* orthorhombic MoTiTe₄ (Pmn2₁, #31): r2SCAN+D4 density 6.56 g/cm³, states at Fermi level 0.463 per eV per atom
* Zr28WAl13C14 (P-6): r2SCAN density 5.59 g/cm³, cohesive energy 6.42 eV/atom, states at Fermi level 0.34 per eV per atom
* hexagonal GdCsO₂ (P6₃/mmc, #194): r2SCAN density 7.01 g/cm³, energy above competing phases -50 meV/atom, cohesive energy 5.41 eV/atom
* orthorhombic Zr₃BN (Cmcm, #63): r2SCAN density 6.60 g/cm³, energy above competing phases 74 meV/atom, cohesive energy 6.68 eV/atom, states at Fermi level 0.54 per eV per atom
* rhombohedral AgLa₄Na₃Te₈ (R3m, #160): r2SCAN+rVV10 density 5.34 g/cm³, energy above competing phases 34 meV/atom, cohesive energy 4.21 eV/atom
* orthorhombic GaMgI₃ (Pnma, #62): r2SCAN density 4.34 g/cm³, energy above competing phases 55 meV/atom, cohesive energy 2.51 eV/atom
* rhombohedral ZrAgS₂ (R3m, #160), spin-restricted: r2SCAN density 5.34 g/cm³, cohesive energy 4.79 eV/atom, states at Fermi level 0.437 per eV per atom
* hexagonal Al₇Nb₁₆C₈P (P-6m2, #187): r2SCAN density 6.49 g/cm³, energy above competing phases 53 meV/atom, cohesive energy 6.60 eV/atom, states at Fermi level 0.39 per eV per atom
* Y5Bi18IrO36 (P-3): r2SCAN density 8.10 g/cm³, energy above competing phases 85 meV/atom, cohesive energy 4.59 eV/atom
* (NH4)2C4O4 (C2/m): r2SCAN+rVV10 density 1.52 g/cm³, energy above competing phases 181 meV/atom, cohesive energy 4.50 eV/atom
* triclinic Cd₇NiSi₈As₁₂P₄ (P1, #1): B3LYP density 4.57 g/cm³, energy above competing phases 23 meV/atom
* orthorhombic ZnCa₂O₃ (Cmc2₁, #36): r2SCAN density 3.65 g/cm³, energy above competing phases 99 meV/atom, cohesive energy 4.94 eV/atom
* MoPO4 (Cmcm): r2SCAN density 4.57 g/cm³, energy above competing phases 19 meV/atom, cohesive energy 5.53 eV/atom
* hexagonal Ba₁₂Br₅F₁₉ (P-62m, #189): r2SCAN density 5.28 g/cm³, energy above competing phases 7 meV/atom, cohesive energy 5.20 eV/atom
* trigonal Sn₈In₂Ir₅K₃ (P-3m1, #164), spin-restricted: r2SCAN+rVV10 density 7.34 g/cm³, cohesive energy 4.34 eV/atom, states at Fermi level 0.541 per eV per atom
* cubic BaB₆O₁₀ (P2₁3, #198): r2SCAN density 2.94 g/cm³, energy above competing phases 55 meV/atom, cohesive energy 6.66 eV/atom
* Rh3Sn2B (P6/mmm): PBEsol density 9.69 g/cm³, energy above competing phases 31 meV/atom, states at Fermi level 0.35 per eV per atom
* RaCaSiO4 (Pnma): r2SCAN density 5.56 g/cm³, energy above competing phases 46 meV/atom, cohesive energy 6.00 eV/atom
* Hg3Ti6N4 (P63/mmc): PBEsol density 9.30 g/cm³, energy above competing phases 18 meV/atom, states at Fermi level 0.33 per eV per atom
* monoclinic PtGe₂Se₆ (C2/m, #12): r2SCAN+D4 density 6.56 g/cm³, energy above competing phases 43 meV/atom
* tetragonal MgRaSi (P4/nmm, #129): r2SCAN density 5.14 g/cm³, energy above competing phases -92 meV/atom, cohesive energy 2.98 eV/atom, states at Fermi level 0.09 per eV per atom
* triclinic Fe₅Mn₃VMg₆H₃₀ (P1, #1): r2SCAN density 3.47 g/cm³, energy above competing phases 29 meV/atom
* rhombohedral ZnBa₃O₄ (R-3c, #167): r2SCAN density 6.03 g/cm³, energy above competing phases 27 meV/atom, cohesive energy 4.87 eV/atom
* K2LiPtF5 (P4/mmm): r2SCAN+rVV10 density 4.97 g/cm³, cohesive energy 4.07 eV/atom
* monoclinic Ga₈Zn₁₆Ti₈H (Pm, #6), spin-restricted: r2SCAN density 7.00 g/cm³, cohesive energy 2.95 eV/atom, states at Fermi level 0.326 per eV per atom
* monoclinic Al₇Gd₄Ca₂Si₃O₂₃N (C2, #5): r2SCAN density 5.20 g/cm³, energy above competing phases 33 meV/atom, cohesive energy 6.56 eV/atom
* rhombohedral Rh₂Si₃Te₃ (R-3, #148): r2SCAN+rVV10 density 6.54 g/cm³, energy above competing phases 42 meV/atom, cohesive energy 4.62 eV/atom
* AgCSO3F3 (R-3): r2SCAN+rVV10 density 3.43 g/cm³, energy above competing phases 127 meV/atom, cohesive energy 4.15 eV/atom
* tetragonal Pd₂Mo₃ (I4/mmm, #139): r2SCAN density 10.88 g/cm³, energy above competing phases 92 meV/atom, cohesive energy 4.96 eV/atom, states at Fermi level 0.72 per eV per atom
* triclinic LiSc₈N₄H₇F₂₀ (P1, #1): r2SCAN density 2.83 g/cm³, energy above competing phases 28 meV/atom, cohesive energy 5.26 eV/atom
* trigonal SnNb₂Ti₄B₁₀S₂ (P-3m1, #164): r2SCAN density 5.23 g/cm³, energy above competing phases 40 meV/atom, cohesive energy 6.40 eV/atom, states at Fermi level 0.15 per eV per atom
* tetragonal AlCu₃ (I4/mmm, #139), spin-restricted: r2SCAN density 7.52 g/cm³, cohesive energy 4.02 eV/atom, states at Fermi level 0.306 per eV per atom